ZnCaRb$_{2}$F$_{6}$ in Fm$\bar{3}$m
functional: GGA-PBEsol
volume: 15.5 Å³ per atom

RuTa$_{3}$ in Cmcm
functional: PET-MAD-S 1.6 (machine-learned potential)
volume: 16.7 Å³ per atom

HgLiN in R3m
functional: PET-OMat-S (machine-learned potential)
remark: without LO-TO splitting
top optical phonon: 1797 cm⁻¹

calcium thioaluminate (CaAl$_{2}$S$_{4}$) in I422
functional: HISS
mean electron mass: 0.65 electron masses

NiSc$_{2}$La in P4/mmm
functional: HISS+SOC
density of states within about 0.2 eV of the Fermi level: 0.830 states/eV per atom
mean Fermi velocity: 4.127 10⁵ m/s

LuSi2TaO8 in I-4
functional: GGA-PBEsol
long-wavelength refractive index (mean over directions): 2.144
birefringence (extraordinary less ordinary index): -0.039

Hf5Zr3S4 in Cm
functional: optB88-vdW
remark: doubtful: it includes the strain energy of another functional's geometry
energy of formation: -1.15 eV per atom

ordered Cd$_{0.25}$Mg$_{0.75}$O in P$\bar{4}$m2
functional: GGA-PBEsol
energy of formation: -2.21 eV per atom

HgCu$_{2}$GeTe$_{2}$SSe in Cm, +2.4% uniaxial deformation along [001]
functional: r2SCAN+SOC
theoretical band gap: 0.00 eV

Ru3As10P2 in P-1
functional: SevenNet-l3i5 (machine-learned potential)
bulk modulus: 110 GPa

tin carbide (SnC) in P3m1, (0001) plane strained biaxially by +1.6%
functional: GGA-PBEsol
remark: doubtful
mean electronic relative permittivity: 10.57
long-wavelength refractive index (mean over directions): 3.251

GaCd$_{2}$AgTe$_{4}$ in I$\bar{4}$2m, under biaxial strain of +1% in the (001) plane, other dimensions fixed
functional: PET-OMAD-S (machine-learned potential)
lowest optical phonon at the zone centre (negative if imaginary): 40.42 cm⁻¹